Simulation summary

[DFT-r2SCAN] beta1-Cu3Al (Fm-3m), (110) surface, 6.2 Å film (remark: doubtful: it includes the strain energy of another functional's geometry): surface energy = 1.6 J/m²
[PET-MAD-S 1.6 (machine-learned potential)] elemental ruthenium, (112̄0) surface plane, 5.4 Å thick: surface energy = 3.6 J/m²
[r²SCAN+SOC] rhombohedral GaInPSb (R3m, #160), (112̄0) surface plane, 6.4 Å thick (remark: doubtful: it includes the strain energy of another functional's geometry): surface energy = 0.4 J/m²
[DFT-PBE] orthorhombic barium monosilicide (Cmcm, #63), (001) surface plane, 10.2 Å thick (remark: doubtful: it includes the strain energy of another functional's geometry): surface energy = 0.5 J/m²
[AM05] trigonal CNTi₂ (P3̄m1, #164), (101̄0) surface plane, 5.2 Å thick (remark: doubtful: it includes the strain energy of another functional's geometry): surface energy = 2.6 J/m²
[DFT-PBEsol] Mo2CoNi (Pmmm), (110) surface, 4.3 Å film (remark: doubtful: it includes the strain energy of another functional's geometry): surface energy = 2.7 J/m²
[revPBE] hexagonal zinc monosulfide, (112̄0) surface plane, 7.7 Å thick (remark: doubtful: it includes the strain energy of another functional's geometry): surface energy = 0.3 J/m²
[DFT-PBEsol] trigonal InN₂Sc (P3m1, #156), (112̄0) surface plane, 3.5 Å thick: surface energy = 1.4 J/m²
[DFT-PBEsol] hcp elemental rhodium, (0001) surface plane, 8.8 Å thick: surface energy = 2.4 J/m²
[DFT-r2SCAN] orthorhombic MoW₃ (Immm, #71), (010) surface plane, 4.5 Å thick (remark: doubtful: it includes the strain energy of another functional's geometry): surface energy = 3.3 J/m²
[DFT-r2SCAN] β-tungsten silicide, (0001) surface plane, 13.3 Å thick (remark: doubtful: it includes the strain energy of another functional's geometry): surface energy = 2.0 J/m²
[DFT-PBEsol] TaNbAsP (Pc), (010) surface, 14.3 Å film: surface energy = 2.3 J/m²
[DFT-PBEsol] chalcopyrite AgGaSe2 (I-42d), (110) surface, 6.3 Å film: surface energy = 0.3 J/m²
[r²SCAN+SOC] monoclinic C₃Ge₂Si₆Sn (Cm, #8), (010) surface plane, 10.8 Å thick (remark: doubtful: it includes the strain energy of another functional's geometry): surface energy = 1.4 J/m²
[DFT-r2SCAN] face-centered cubic titanium, (110) surface plane, 4.3 Å thick: surface energy = 2.0 J/m²; vs measured: Ti (phase not stated): mean surface energy = 1.69 J/m² (at melting point)
[PET-OMat-S (machine-learned potential)] L12 ZrIr3 (Pm-3m), (111) surface, 6.9 Å film: surface energy = 2.2 J/m²